Computed values

When an O atom (bonded to 1 In, 2 Ga and 1 Zn; 2.78 Å from the defect) at interstitial H (charge +1; as a hydroxyl; nearest metals Ga at 2.4 Å, Ga at 2.6 Å, In at 2.7 Å, In at 2.8 Å and Ga at 2.9 Å) in InGaZnO<sub>4</sub> (amorphous, quench rate = 270 K/ps) is calculated with r2SCAN (remark: such values missed their lab check; a learned potential made the glass), the oxygen-17 quadrupolar coupling C_Q is 2.63 MHz and the quadrupole asymmetry parameter η is 0.50.